Simulation summary

otherwise clean Ge(001)-2×1, reaction SH* → S* + H* (decomposition of an adsorbed fragment; the group's H moves to a surface Ge atom that is bonded to its site, and its S atom bonds to a surface Ge atom that is two bonds from its site) at neighbouring atoms of two dimers in one row (Ge-SH and Ge-H), 2.56 nm² cell; r2SCAN+rVV10 (remark: a state with two lone dangling bonds may have a lower, spin-polarized form); H-Ge internuclear distance across the new bond in the optimized product structure 1.54 Å; S-Ge internuclear distance across the new bond in the optimized product structure 2.37 Å